We ran BLYP on Fe$_{3}$Ti$_{3}$AsP$_{2}$ (space group No. 189) (remark: doubtful: it includes the strain energy of another functional's geometry) and found that its energy of mixing from TiFeP and TiFeAs in the P-62m structure is 11.16 meV/atom.
When a (001) film of YIr4Ga6 (about 9 Å thick (on the ordered crystal's own axes), with Al for the outermost Ga) is calculated with mBEEF, the calculated band gap is 0.0 eV.
We ran PBEsol on a neutral Cu interstitial in K2TiWN4 (space group I-4) (40-atom cell, from the pure elements) and found that its formation energy is 2.4 eV.
When AuPt$_{9}$Nb$_{2}$ (space group No. 123) is calculated with rev-vdW-DF2, the density of states within about 0.4 eV of the Fermi level is 0.512 states/eV per atom.
When a (010)-oriented surface of InScLa$_{2}$O$_{6}$ (space group No. 14) (11.3 Å film) is calculated with LDA (remark: doubtful: it includes the strain energy of another functional's geometry), the surface energy is 1.4 J/m2.
When a Mn substitutional on Mo in Rh$_{4}$Mo (space group No. 12) (1 in 6) is calculated with PBEsol, the substitution energy is 0.4 eV.
When a (11-20)-oriented surface of CsCO$_{3}$ (space group No. 167) (5.9 Å film) is calculated with r2SCAN+D3(BJ), the work function is 5.7 eV.
We ran rev-vdW-DF2 on a (101)-oriented surface of VTi$_{2}$Ge$_{2}$ (space group No. 127) (10.8 Å film) (remark: doubtful: it includes the strain energy of another functional's geometry) and found that its surface energy is 2.2 J/m2.